crystal, symmetry, method, result
Au3PtMg4, P4/mmm, r2SCAN meta-GGA, principal EFG component Vzz at the Pt site 1.99 ×10²¹ V/m²; platinum electric field gradient (EFG) asymmetry parameter 0.00
MgPt2Zn, P4/mmm, r2SCAN meta-GGA, principal EFG component Vzz at the Pt site 21.5 ×10²¹ V/m²; platinum electric field gradient (EFG) asymmetry parameter 0.07
KNaIrBr6, P312, r2SCAN+rVV10, principal EFG component Vzz at the Ir site 17.5 ×10²¹ V/m²; iridium electric field gradient (EFG) asymmetry parameter 0.00; magnitude of the Ir quadrupole coupling constant 346 MHz; highest-frequency Ir NQR line 173 MHz
AuAg14Pt, Amm2, r2SCAN meta-GGA, principal EFG component Vzz at the Pt site -4.11 ×10²¹ V/m²; platinum electric field gradient (EFG) asymmetry parameter 0.47; principal EFG component Vzz at the Au site -13.8 ×10²¹ V/m²; gold electric field gradient (EFG) asymmetry parameter 0.01; magnitude of the Au quadrupole coupling constant 182 MHz; highest-frequency Au NQR line 91.1 MHz
IrNiZr2, Amm2, r2SCAN meta-GGA, principal EFG component Vzz at the Ir site 23.7 ×10²¹ V/m²; iridium electric field gradient (EFG) asymmetry parameter 0.29
Pt4PdTi5, P4/mmm, r2SCAN meta-GGA, principal EFG component Vzz at the Pd site -0.20 ×10²¹ V/m²; magnitude of the Pd quadrupole coupling constant 3.25 MHz; highest-frequency Pd NQR line 0.976 MHz
Hg2AgKCl6, C2/c, r2SCAN+rVV10, principal EFG component Vzz at the Hg site -45.9 ×10²¹ V/m²; mercury electric field gradient (EFG) asymmetry parameter 0.10; magnitude of the Hg quadrupole coupling constant 430 MHz; highest-frequency Hg NQR line 215 MHz
Sn3Au4, I-43d, r2SCAN meta-GGA, principal EFG component Vzz at the Au site 4.67 ×10²¹ V/m²; gold electric field gradient (EFG) asymmetry parameter 0.00; magnitude of the Au quadrupole coupling constant 61.7 MHz; highest-frequency Au NQR line 30.9 MHz
Fe2HgBr8, C2/m, r2SCAN+U+rVV10, principal EFG component Vzz at the Hg site 7.00 ×10²¹ V/m²; mercury electric field gradient (EFG) asymmetry parameter 0.54; magnitude of the Hg quadrupole coupling constant 65.5 MHz; highest-frequency Hg NQR line 34.3 MHz
FeRh2Ir, I-4m2, r2SCAN meta-GGA, principal EFG component Vzz at the Ir site 2.57 ×10²¹ V/m²; iridium electric field gradient (EFG) asymmetry parameter 0.44; magnitude of the Ir quadrupole coupling constant 50.7 MHz; highest-frequency Ir NQR line 26.2 MHz
In3Ir2Ti3, P-62m, r2SCAN meta-GGA, principal EFG component Vzz at the Ir site 11.0 ×10²¹ V/m²; iridium electric field gradient (EFG) asymmetry parameter 0.00
Au2ScRbSb2, P-3m1, r2SCAN+rVV10, principal EFG component Vzz at the Au site 31.0 ×10²¹ V/m²; gold electric field gradient (EFG) asymmetry parameter 0.00; magnitude of the Au quadrupole coupling constant 410 MHz; highest-frequency Au NQR line 205 MHz